First-principles data

At the HSE level, a Ga atom (bonded to 3 O at 1.80 to 1.83 Å and 1 N at 1.98 Å; 1.2 Å into the amorphous SiO2 from the interface at the N face (000-1) of GaN) in a stack of SiO2/GaN (polar faces) (remark: one small model of the interface) shows an intrinsic-atomic-orbital (IAO) charge of Ga (ground state) of 1.14 e.